DFT results

Calculations on monoclinic Cs3NbH8 [Cm, no. 8] with r2SCAN yield a formation energy from the elements of -0.3 eV/atom.